r2SCAN+rVV10 gives the reaction O-SiPh(OMe)2* + H2O → O-SiPh(OH)(OMe)* + MeOH (co-reactant's ligand exchange; following O-H* + SiPh(OMe)3 → O-SiPh(OMe)2* + MeOH; the grafted Si is bonded to one O of the surface) on α-cristobalite SiO2(101) with 4.9 single silanols per nm² (1.63 nm² cell) a ZPE(TS) − ZPE(adsorbed state) of -0.09 eV, a zero-point energy correction to the transition-state energy relative to the separated reactants of 0.03 eV, a ZPE contribution to the adsorption energy of the precursor state before reaction of 0.11 eV and a change in the reaction energy on including ZPE, for separated reactants going to separated products of 0.06 eV. r2SCAN+rVV10 gives the etch step (*Si)SiCl3 + Cl(g) → *Si• + SiCl4(g) (Cl• breaking the last Si-Si back bond) on Si(111) covered by 1 ML H (one per top Si atom) (1.15 nm² cell) (remark: the saddle covers only part of the step; the saddle may be that of another motion) a ΔE_ZPE for the barrier measured from the adsorbed state of 0.00 eV. r2SCAN+rVV10 predicts that the etch step (*Ge)(*GeH)(*Si)SiF + HF(g) → (*GeH)(*Si)SiF2 + *GeH (HF breaking the Si-Ge back bond) on Si0.5Ge0.5(100)-(2×1), with one H on each dimer atom (at the Si that starts bonded to F at 1.61, Si at 2.36, Ge at 2.39 and Ge at 2.46 Å, whose 2.39 Å bond breaks, 1.22 nm² cell) (remark: one random arrangement of the alloy) has a zero-point vibrational energy (ZPVE) correction to the barrier height from the adsorbed state of -0.12 eV, a ZPE correction to the transition-state energy relative to the separated reactants of -0.06 eV, a zero-point contribution to the adsorption energy of the reactant of 0.06 eV and a ΔZPE of reaction, from isolated reactants to product of 0.01 eV. r2SCAN+rVV10 gives the etch step *OH + *OH → *O + H2O(g) (H2O forming from OH and a neighbouring OH; once the site has reacted with 2 HCl) on bare (10-10) surface of wurtzite ZnO (1.34 nm² cell) (remark: the initial surface may have a lower form) a ΔZPE of the barrier of -0.14 eV and a ΔZPE for the step to the separated products of -0.12 eV. r2SCAN+rVV10 predicts that the ligand transfer F* + SiHCl(CH3)2 → Cl* + SiHF(CH3)2, which hands Cl to a top Al atom (originally bonded to 5 F) on fivefold-coordinated site on the α-AlF₃ (01-12) surface (1.92 nm² cell) has a ΔE_ZPE for the barrier measured from the adsorbed state of -0.01 eV, a zero-point energy correction to the transition-state energy, relative to the separated reactants of 0.03 eV and a zero-point energy contribution to the adsorption energy prior to reaction of 0.03 eV. r2SCAN+rVV10 gives the ligand transfer O* + CCl4 → O-CCl3* + Cl*, which hands Cl to a top Al atom (originally bonded to 3 O) on bare a-Al₂O₃ (1.11 nm² cell) (remark: one patch of a glass that a learned potential made) a ΔE_ZPE for the barrier measured from the adsorbed state of -0.01 eV, a zero-point energy correction to the transition-state energy, relative to the separated reactants of 0.01 eV, a zero-point energy contribution to the adsorption energy prior to reaction of 0.02 eV and a ΔZPE of reaction (separated reactants → product) of 0.04 eV. r2SCAN+rVV10 gives the reaction O-H* + HfCl4 → O-HfCl3* + HCl (first ligand exchange) on GaN(0001), with OH on three in four of the top Ga atoms and H2O on the rest (1.05 nm² cell) (remark: other bonds change too; the polar slab has an unscreened field) a ZPE(TS) − ZPE(adsorbed state) of -0.13 eV, a zero-point energy correction to the transition-state energy relative to the separated reactants of -0.09 eV, a ZPE contribution to the adsorption energy of the precursor state before reaction of 0.03 eV and a change in the reaction energy on including ZPE, for separated reactants going to separated products of -0.10 eV. r2SCAN+rVV10 gives the etch step *IrF4 + *F → IrF5(g) (the Ir is an adatom, and takes F from the terrace) on Ir(111) with 8.8×10¹⁴ cm⁻² F adsorbed on the terrace (1.02 nm² cell) (remark: its electronic state is in doubt) a zero-point energy correction to the activation barrier, measured from the initial state of the path of -0.02 eV. r2SCAN+rVV10 gives the reaction H* + H* → H2(g) (recombinative desorption) at two top atoms that surface each other across a trough (Ga-H and As-H) on otherwise adsorbate-free GaAs(110) surface (1.35 nm² cell) a ZPE correction to the barrier of -0.10 eV and a zero-point vibrational contribution to the energy of reaction to the separated products of -0.11 eV. r2SCAN+rVV10 predicts that the reaction Ge2H6(g) → GeH3* + GeH3* (dissociative adsorption) at the two atoms of one dimer (bare Ge and bare Ge) on H-terminated Ge₀.₈₇₅Sn₀.₁₂₅(001)-(2×1) apart from the reaction site, pseudomorphically strained to Ge (−1.9%) (2.56 nm² cell) (remark: one random arrangement of the alloy) has a ZPE(TS) − ZPE(adsorbed state) of 0.01 eV, a zero-point energy correction to the transition-state energy relative to the separated reactants of 0.02 eV, a ZPE contribution to the adsorption energy of the precursor state before reaction of 0.01 eV and a ΔZPE of reaction (separated reactants → product) of 0.02 eV. r2SCAN+rVV10 predicts that the reaction O-H* + (O)2Ti(OiPr)2* → (O)3Ti(OiPr)* + iPrOH (later ligand exchange; following O-H* + Ti(OiPr)4 → O-Ti(OiPr)3* + iPrOH and then O-H* + O-Ti(OiPr)3* → (O)2Ti(OiPr)2* + iPrOH; the grafted Ti is bonded to two O of the surface) on hydroxylated anatase TiO2(001), with 4.7 terminal OH per nm² (1.28 nm² cell) has a ZPE correction to the barrier of -0.02 eV. r2SCAN+rVV10 predicts that the etch step (*NH)2(*O)Si(OH) + HF(g) → (*NH)(*O)SiF(OH) + *NH2 (HF breaking the Si-N back bond) on non-crystalline Si₂N₂O with functional groups at areal densities of 1.7 nm⁻² (NH₂), 3.4 nm⁻² (OH) and 3.4 nm⁻² (NH) (at the Si that starts bonded to O at 1.62, O at 1.66, N at 1.70 and N at 1.73 Å, whose 1.73 Å bond breaks, 1.18 nm² cell) (remark: one patch of a glass that a learned potential made; one site of one small amorphous model; the surface is metastable, as it has a lower form) has a zero-point vibrational energy (ZPVE) correction to the barrier height from the adsorbed state of 0.05 eV, a ZPE correction to the transition-state energy relative to the separated reactants of 0.11 eV and a zero-point contribution to the adsorption energy of the reactant of 0.07 eV.